DFT (r2SCAN) run on NaAlO2 (Pna21, no. 33), T/K = 300 finished: lattice thermal conductivity = 8.9 W/(m K), lattice thermal conductivity κ_pure of isotopically pure material = 8.9 W/(m K), lattice contribution to the thermal conductivity with 100 nm grains = 5.5 W/(m K), lattice component of thermal diffusivity = 3.6 mm²/s, CV per unit volume = 2.43 MJ/(m³ K), heat-capacity-weighted mean anharmonic linewidth relative to frequency (%) = 1.8